## amorphous In-Ga-Zn oxide (In:Ga:Zn = 2:1:3), O atom (neighbours Zn at 1.93 Å (which has 3 O), Zn at 1.99 Å (4 O), Zn at 2.03 Å (4 O), Zn at 2.04 Å (4 O)), defect-free, quenched sample 7, 1 eV broadening, energy scale calibrated to ZnO's measured peak
r2SCAN with half a core hole results
remark: such values missed their lab check; a learned potential made the glass
oxygen K-edge photoabsorption onset (defined by σ reaching 0.25 Mb): 532.07 eV
center of mass of the O K-edge XAS spectrum between 528 and 548 eV: 538.54 eV
1st peak energy in O K-XANES (of 2 peaks): 535.0 eV
O K-edge XAS peak position (peak 2 of 2): 537.2 eV

## amorphous indium-zinc oxide (1:1 In:Zn), O atom (neighbours Zn at 2.02 Å (which has 5 O), In at 2.17 Å (5 O), In at 2.18 Å (5 O), Zn at 2.29 Å (4 O); 2.66 Å from the defect) at an O vacancy (charge 0; the missing O was bonded to 2 In and 2 Zn; nearest metals In at 1.7 Å, In at 2.0 Å, Zn at 2.1 Å, Zn at 2.5 Å and In at 3.6 Å), 1 eV broadening, energy scale calibrated to ZnO's measured peak
r2SCAN with half a core hole results
remark: such values missed their lab check; a learned potential made the glass
oxygen K-edge photoabsorption onset (defined by σ reaching 0.25 Mb): 530.85 eV
center of mass of the O K-edge XAS spectrum between 528 and 548 eV: 538.11 eV
1st peak energy in O K-XANES (of 3 peaks): 532.4 eV
O K-edge XAS peak position (peak 2 of 3): 537.4 eV
position of the 3rd of 3 oxygen K-edge X-ray absorption peaks: 540.6 eV

## amorphous In-Ga oxide (In:Ga = 1:5), O atom (neighbours Ga at 1.83 Å (which has 4 O), Ga at 1.90 Å (5 O), In at 2.11 Å (6 O)), defect-free, quenched sample 5, 1 eV broadening, energy scale calibrated to ZnO's measured peak
LAK with a full core hole on r2SCAN geometries results
remark: such values missed their lab check; a learned potential made the glass
oxygen K-edge photoabsorption onset (defined by σ reaching 0.25 Mb): 532.43 eV
center of mass of the O K-edge XAS spectrum between 528 and 548 eV: 539.03 eV
1st peak energy in O K-XANES (of 4 peaks): 533.8 eV
O K-edge XAS peak position (peak 2 of 4): 537.8 eV
position of the 3rd of 4 oxygen K-edge X-ray absorption peaks: 539.3 eV
oxygen K-edge absorption peak energy (4th of 4 peaks): 545.1 eV

## amorphous In-Ga oxide (In:Ga = 2:1), O atom (neighbours Ga at 1.98 Å (which has 5 O), In at 2.08 Å (5 O), In at 2.16 Å (6 O)), defect-free, quenched sample 4, 1 eV broadening, energy scale calibrated to ZnO's measured peak
r2SCAN with half a core hole results
remark: such values missed their lab check; a learned potential made the glass
oxygen K-edge photoabsorption onset (defined by σ reaching 0.25 Mb): 531.64 eV
center of mass of the O K-edge XAS spectrum between 528 and 548 eV: 538.61 eV
1st peak energy in O K-XANES (of 2 peaks): 534.2 eV
O K-edge XAS peak position (peak 2 of 2): 539.3 eV

## amorphous gallium-zinc oxide (2:1 Ga:Zn), O atom (neighbours Ga at 1.88 Å (which has 5 O), Zn at 1.98 Å (6 O), Ga at 1.99 Å (5 O), Zn at 2.13 Å (5 O)), defect-free, quenched sample 3, 1 eV broadening, energy scale calibrated to ZnO's measured peak
LAK with a full core hole on r2SCAN geometries results
remark: such values missed their lab check; a learned potential made the glass
oxygen K-edge photoabsorption onset (defined by σ reaching 0.25 Mb): 532.35 eV
center of mass of the O K-edge XAS spectrum between 528 and 548 eV: 539.05 eV
1st peak energy in O K-XANES (of 3 peaks): 534.2 eV
O K-edge XAS peak position (peak 2 of 3): 541.7 eV
position of the 3rd of 3 oxygen K-edge X-ray absorption peaks: 546.7 eV

## amorphous InGaZnO4 (cooled at 270 K/ps), O atom (neighbours Ga at 1.92 Å (which has 5 O), Zn at 1.98 Å (5 O), In at 2.08 Å (6 O)), defect-free, quenched sample 8, 1 eV broadening, energy scale calibrated to ZnO's measured peak
LAK with a full core hole on r2SCAN geometries results
remark: such values missed their lab check; a learned potential made the glass
oxygen K-edge photoabsorption onset (defined by σ reaching 0.25 Mb): 531.66 eV
center of mass of the O K-edge XAS spectrum between 528 and 548 eV: 538.41 eV
1st peak energy in O K-XANES (of 4 peaks): 533.1 eV
O K-edge XAS peak position (peak 2 of 4): 537.3 eV
position of the 3rd of 4 oxygen K-edge X-ray absorption peaks: 538.9 eV
oxygen K-edge absorption peak energy (4th of 4 peaks): 541.0 eV

## amorphous gallium-zinc oxide (1:1 Ga:Zn), O atom (neighbours Ga at 1.83 Å (which has 4 O), Zn at 1.94 Å (4 O), Zn at 2.02 Å (4 O); 3.4 Å from the defect) at an O vacancy (charge 0; the missing O was bonded to 1 Ga and 3 Zn; nearest metals Ga at 1.6 Å, Zn at 1.8 Å, Zn at 2.5 Å, Zn at 2.7 Å and Ga at 3.6 Å), 1 eV broadening, energy scale calibrated to ZnO's measured peak
r2SCAN with half a core hole results
remark: such values missed their lab check; a learned potential made the glass
oxygen K-edge photoabsorption onset (defined by σ reaching 0.25 Mb): 531.54 eV
center of mass of the O K-edge XAS spectrum between 528 and 548 eV: 539.15 eV
1st peak energy in O K-XANES (of 3 peaks): 534.7 eV
O K-edge XAS peak position (peak 2 of 3): 538.0 eV
position of the 3rd of 3 oxygen K-edge X-ray absorption peaks: 543.5 eV

## amorphous oxide with a metal composition of In:Ga:Zn = 1:4:1, O atom (neighbours Ga at 1.82 Å (which has 4 O), Zn at 2.00 Å (4 O), In at 2.18 Å (6 O)), defect-free, quenched sample 5, 1 eV broadening, energy scale calibrated to ZnO's measured peak
r2SCAN with half a core hole results
remark: such values missed their lab check; a learned potential made the glass
oxygen K-edge photoabsorption onset (defined by σ reaching 0.25 Mb): 531.89 eV
center of mass of the O K-edge XAS spectrum between 528 and 548 eV: 538.87 eV
1st peak energy in O K-XANES (of 3 peaks): 535.2 eV
O K-edge XAS peak position (peak 2 of 3): 538.0 eV
position of the 3rd of 3 oxygen K-edge X-ray absorption peaks: 544.6 eV

## amorphous oxide with a metal composition of In:Ga:Zn = 3:2:1, O atom (neighbours Ga at 1.85 Å (which has 5 O), In at 2.08 Å (6 O), In at 2.15 Å (6 O)), defect-free, quenched sample 7, 1 eV broadening, energy scale calibrated to ZnO's measured peak
LAK with a full core hole on r2SCAN geometries results
remark: such values missed their lab check; a learned potential made the glass
oxygen K-edge photoabsorption onset (defined by σ reaching 0.25 Mb): 531.25 eV
center of mass of the O K-edge XAS spectrum between 528 and 548 eV: 538.63 eV
1st peak energy in O K-XANES (of 3 peaks): 533.8 eV
O K-edge XAS peak position (peak 2 of 3): 539.2 eV
position of the 3rd of 3 oxygen K-edge X-ray absorption peaks: 547.2 eV

## amorphous gallium-zinc oxide (1:2 Ga:Zn), O atom (neighbours Ga at 1.81 Å (which has 4 O), Zn at 1.93 Å (4 O), Zn at 2.02 Å (5 O), Zn at 2.10 Å (5 O)), defect-free, quenched sample 3, 1 eV broadening, energy scale calibrated to ZnO's measured peak
LAK with a full core hole on r2SCAN geometries results
remark: such values missed their lab check; a learned potential made the glass
oxygen K-edge photoabsorption onset (defined by σ reaching 0.25 Mb): 532.08 eV
center of mass of the O K-edge XAS spectrum between 528 and 548 eV: 538.96 eV
1st peak energy in O K-XANES (of 4 peaks): 534.7 eV
O K-edge XAS peak position (peak 2 of 4): 537.0 eV
position of the 3rd of 4 oxygen K-edge X-ray absorption peaks: 540.6 eV
oxygen K-edge absorption peak energy (4th of 4 peaks): 542.3 eV

## amorphous indium-zinc oxide (1:2 In:Zn), O atom (neighbours Zn at 1.96 Å (which has 4 O), Zn at 2.01 Å (4 O), In at 2.12 Å (5 O), Zn at 2.28 Å (4 O)), defect-free, quenched sample 6, 1 eV broadening, energy scale calibrated to ZnO's measured peak
r2SCAN with half a core hole results
remark: such values missed their lab check; a learned potential made the glass
oxygen K-edge photoabsorption onset (defined by σ reaching 0.25 Mb): 531.76 eV
center of mass of the O K-edge XAS spectrum between 528 and 548 eV: 538.31 eV
position of the only O K-edge absorption peak: 536.7 eV

## amorphous In2O3, O atom (neighbours In at 2.13 Å (which has 6 O), In at 2.19 Å (6 O), In at 2.25 Å (6 O), In at 2.28 Å (6 O)), defect-free, quenched sample 7, 1 eV broadening, energy scale calibrated to ZnO's measured peak
LAK with a full core hole on r2SCAN geometries results
remark: such values missed their lab check; a learned potential made the glass
oxygen K-edge photoabsorption onset (defined by σ reaching 0.25 Mb): 531.43 eV
center of mass of the O K-edge XAS spectrum between 528 and 548 eV: 538.13 eV
1st peak energy in O K-XANES (of 2 peaks): 533.3 eV
O K-edge XAS peak position (peak 2 of 2): 537.9 eV